Formula & Space group & Method & Result \\
\hline
LiSH & Ama2 & r²SCAN & EFG tensor eigenvalue V$_{zz}$ for Li -0.019 ×10²¹ V/m²; η of the EFG at Li 0.19; magnitude of e²qQ/h at the Li site 0.019 MHz; highest zero-field quadrupole resonance frequency of the Li nuclei 0.009 MHz; EFG tensor eigenvalue V$_{zz}$ for H 2.27 ×10²¹ V/m²; η of the EFG at H 0.02 \\
FeGeOTe & P4/nmm & r²SCAN & calculated E$_g$ 0.00 eV \\
Ca$_3$Pd$_4$In$_2$ & C2/m & r²SCAN & DOS(E$_F$) 0.48 per eV per atom \\
LaMgGe & P4/nmm & r²SCAN & incompressibility 60 GPa \\
TlCuSbSe$_3$ & P2$_1$/m & r2SCAN+rVV10 & free-carrier plasma energy without interband screening 2.15 eV; lowest principal unscreened plasma frequency 1.27 eV; lowest plasmon energy ħω_pl 15.18 eV; solar-weighted absorptance of an optically thick sample 61 %; daylight transmission at 10 nm thickness 33 %; hyperbolic window width 0.00 eV \\
BaCu$_2$GaSn & P4/nmm & r²SCAN & average Ba Bader charge 1.23 e; average Cu Bader charge -0.39 e; average Ga Bader charge -0.22 e; average Sn Bader charge -0.23 e \\
MnPtSbO$_6$ & C2/c & r2SCAN+U & ΔE$_{hull}$ 86 meV atom⁻¹; ρ$_{calc}$ 7.79 g/cm^3; heat of formation with spin-orbit effects included -1.381 eV per atom \\
V$_2$Mo$_2$Al & C2/m & r²SCAN & EFG tensor eigenvalue V$_{zz}$ for Al 0.05 ×10²¹ V/m²; η of the EFG at Al 0.28; magnitude of e²qQ/h at the Al site 0.160 MHz; highest zero-field quadrupole resonance frequency of the Al nuclei 0.047 MHz \\
Cs$_4$KAg$_3$F$_{12}$ & I4/mmm & r²SCAN & electron effective mass 1.70 m₀ \\
Rb$_2$VO(P$_2$O$_7$) & P2$_1$2$_1$2$_1$ & r2SCAN+U shifted to the HSE06 gap & long-wavelength limit of the optical refractive index n$_∞$ 1.60; high-frequency dielectric constant 2.56; refractive index at a wavelength of 589 nm 1.61; Δn(λ → ∞) 0.071; 589 nm birefringence 0.076; Abbe number 56 \\
TlGaSiO4 & P63 & r²SCAN & number of 6s electrons per thallium atom in filled states 1.9; mean energy of the filled thallium 6s states measured from the valence band edge -2.18 eV; number of 6p electrons per thallium atom in filled states 0.4; mean energy of the filled thallium 6p states measured from the valence band edge -2.22 eV; number of 4s electrons per gallium atom in filled states 0.4; mean energy of the filled gallium 4s states measured from the valence band edge -6.67 eV \\
La$_2$NiO$_4$ & Cmce & HSE & calculated minimum direct energy gap 3.97 eV \\
Cu$_3$Au$_2$Zn$_2$ & C2/m & r²SCAN & incompressibility 138 GPa \\
ZrCuGeP & P4/nmm & r²SCAN & EFG tensor eigenvalue V$_{zz}$ for P 3.17 ×10²¹ V/m²; η of the EFG at P 0.00 \\
Mg$_3$In$_2$Al & Cmmm & r²SCAN & interband part of Im ε(ω) at a photon energy of 3 eV 7.0; interband part of Im ε(ω) at a photon energy of 5 eV 1.2 \\
TaVSb$_4$ & Cm & r²SCAN & incompressibility 91 GPa \\